Simulation summary

Crystal & Symmetry & Method & Shear modulus G [GPa] & Young's modulus [GPa] \\
\hline
monoclinic Ca₃NiSn₃ & C2/m, no. 12 & r2SCAN+rVV10 & 31 & 79 \\
monoclinic Hg₅Re₂O₁₀ & P2₁/c, no. 14 & r2SCAN+rVV10 & 13 & 37 \\
orthorhombic TiMo & Cmmm, no. 65 & r2SCAN & 42 & 117 \\
tetragonal Fe₃Ir & P4/mmm, no. 123 & r2SCAN & 104 & 269 \\
TeSe5 & C2 & r2SCAN & 8 & 20 \\
orthorhombic ScSi₂ & Cmcm, no. 63 & r2SCAN & 74 & 176 \\
Dy5Ni2In4 & Pbam & r2SCAN+rVV10 & 41 & 105 \\
orthorhombic La₂GeSi₂ & Cmcm, no. 63 & r2SCAN+rVV10 & 41 & 103 \\